Computed values

formula & case & functional & remark & result \\
\hline
bare, unpassivated (1$\bar{1}$02) surface of the α polymorph of Al$_2$O$_3$ & surface Al atom (bonded to 5 O, and to S of the adsorbate; 0.2 Å below the adsorbate-free surface's top heavy atom) beside intact adsorbed EtSH, at a coverage of 0.82/nm² & r2SCAN ΔSCF on r2SCAN+rVV10 geometries & its lab check passed, but had no case like this; its calibration, in a metal, may not carry over; at best metastable, as a reacted form is lower & binding energy E$_b$ of the aluminum 2p3/2 level with respect to the vacuum level of the surface without adsorbates (calibrated to one measured line) 79.15 eV \\
hydroxylated α-cristobalite SiO$_2$(101) (single silanols, 4.9 OH/nm²) & band of the torsion of OH bonded to Hf (one mode per cell) at the reacting site before the step Hf-O-H* + Ti(OMe)4 → Hf-O-Ti(OMe)3* + MeOH (earlier: HfCl4 binds at O-H and loses Cl as HCl, then H2O replaces the grafted group's Cl with OH, releasing HCl (three times)), cell area 1.6 nm² & r2SCAN+rVV10 & not checked against measurements; less sure, as it couples to atoms that were held & IR intensity per cell with the field normal to the surface 24 km/mol \\
gas-phase dissociation Cu(OH)(iPr-amd)⁺ → Cu(iPr-amd)⁺ + OH & iPr-amd: N,N'-diisopropylacetamidinato & ωB97M-V//ωB97X-D3(BJ) & not checked against measurements & reaction energy for dissociation at 0 K 2.55 eV \\
gaseous MgCl(NHtBu) & name: (tert-butylamido)chloromagnesium & binary-encounter-Bethe (BEB) theory on G0W0 levels//ωB97X-D3(BJ) & this method missed its lab check & total electron-impact ionization cross section at the peak 20.4 Å² \\
sphalerite-type cadmium(II) telluride & Cl$_\text{Te}$–P$_\text{Te}$ pair, Cs-symmetric defect, net charge 0 & PBEsol at r2SCAN's lattice & - & average P–Cd bond length (4 bonds of the defect P, 64-site supercell, single k-point) 2.509 Å; average Cl–Cd bond length (3 bonds of the defect Cl, 64-site supercell, single k-point) 2.777 Å \\
MoO$_2$Cl$_2$* → MoOCl$_2$* + O* on I-precovered, Si-terminated Mo$_3$Si(110) (5.9 I/nm²) & surface cell area 1.35 nm² & harmonic transition-state theory on rev-vdW-DF2 & this method missed its lab check on clean surfaces' barriers; the barrier may be far too high, as the path may not begin at the reactant's lowest pose; the saddle has no imaginary mode on a rigid slab; the layer rearranges into a higher form than its reference, and a lower one may exist; may be too fast, as any rise to the separated fragments isn't counted & log10 of the forward rate constant in s⁻¹ at 200 °C 5.7; log10 of the forward rate constant in s⁻¹ at 300 °C 6.9; log10 of the forward rate constant in s⁻¹ at 400 °C 7.7; log10 of the probability of reaction per impinging gas molecule at 300 °C, provided the layer does not block it -6.6 \\
CoF$_2$(110) & reaction Co* + 2 F* + CH4(g) → Co vacancy + CoF(CH3)(g) + HF(g) at a top Co atom (originally bonded to 5 F), 1.25 nm² surface cell & r2SCAN+rVV10 & this method missed its lab check on which materials etch & energy of the overall reaction per atom removed 5.90 eV \\
AlSb (space group F-43m) doped with 5.4×10²⁰ cm⁻³ Mg occupying 3.12% of the Al sublattice & without spin-orbit coupling, r2SCAN+rVV10 cell size and shape kept as before doping, periodically spaced neutral dopants & HSE06 on r2SCAN geometries & this method missed its lab check & calculated carrier-induced bandgap shift at matched hole density (undoped host, uniform neutralising background) 0.001 eV; optical mass of the pristine host at the same hole density with compensating jellium 0.412 m₀; ħω_p (unscreened, undoped host with jellium background, equal hole density) 1.34 eV \\